DFT results

Formula & Space group & System & Theory & Result & measured \\
\hline
HgMg$_7$Te$_8$ & Pm, no. 6 & - & SevenNet-0 (machine-learned potential) & VRH shear modulus G 11.84 GPa; polycrystalline Young's modulus (Hill) 31.99 GPa; Poisson's ratio (Voigt–Reuss–Hill average) 0.351; longitudinal sound velocity v$_l$ (polycrystalline) 3.523 km s⁻¹; speed of sound (shear waves, polycrystal) 1.689 km s⁻¹; Θ$_D$ (elastic) 173.2 K & - \\
Ga$_3$AlP$_4$ & Cm, no. 8 & - & r2SCAN+D3(BJ) & atomic volume 20.3 Å^3/atom & - \\
SnO & Pmn2$_1$, no. 31 & - & PBE+D3(BJ) & density 6.032 g/cm³; average nearest-neighbor distance 2.153 Å; cell parameter a 3.351 Å; unit-cell edge length b 5.721 Å; lattice parameter c 3.869 Å; shortest interatomic distance involving Sn 2.153 Å & SnO (tP4, P4/nmm): density 6.45 g/cm³ \\
La$_3$Sn & Pm-3m, no. 221 & - & PET-MAD-S 1.6 (machine-learned potential) & longitudinal sound velocity v$_l$ (polycrystalline) 2.940 km s⁻¹; speed of sound (shear waves, polycrystal) 1.283 km s⁻¹; Θ$_D$ (elastic) 135.4 K & - \\
ZrSnS$_4$ & - & two-dimensional (2D) nanosheet & revPBE & VBM depth below vacuum 6.57 eV & - \\
GeBiInS4 & I-4m2 & - & PBEsol & average DOS within approximately ±0.2 eV of the Fermi level 0.140 states/eV per atom & - \\
CdAl2Se2Te2 & P1 & - & PET-OMAD-S (machine-learned potential) & bulk elastic modulus 34 GPa & - \\
La$_2$YCu$_3$O$_6$ & C2/m, no. 12 & - & MACE-MPA-0+D3(BJ) (machine-learned potential) & bulk elastic modulus 110 GPa & - \\
TiTaC$_2$ & R3m, no. 160 & biaxially strained by -1% in the (0001) plane & PET-MAD-S 1.6 (machine-learned potential) & atomic volume 13.4 Å^3/atom & - \\
SiP2O7 & P63/m & +1% biaxial strain in the (0001) plane & LDA & effective mass of electrons 0.70 m_0 & - \\
Sr$_3$HfMn$_2$O$_9$ & P4mm, no. 99 & - & PET-OMat-S (machine-learned potential) & bulk elastic modulus 135 GPa & - \\
W2MoS6 & Cm & +2.4% biaxial strain in the (001) plane & GFN1-xTB (tight binding) & atomic volume 17.7 Å^3/atom & - \\
Mg$_2$AsCl & R3m, no. 160 & - & PBE & enthalpy of formation -0.82 eV per atom & - \\
PbReSe$_4$ & P3m1, no. 156 & at 0.5 gigapascals & LDA & average DOS within approximately ±0.2 eV of the Fermi level 0.808 states/eV per atom; spin polarization P close to the Fermi level 10.91 %; maximum local spin moment 0.602 μB & - \\
Mg7SiN6 & Ibam & +1.6% biaxial strain in the (001) plane & MACE-MPA-0+D3(BJ) (machine-learned potential) & energy relative to the unstrained structure 4.167 meV atom⁻¹; avg. in-plane stress (+ = tension) 3.710 GPa & - \\
Ca$_2$ZrTiO$_6$ & P4mm, no. 99 & - & HSE06 & calculated min. direct gap 4.748 eV & - \\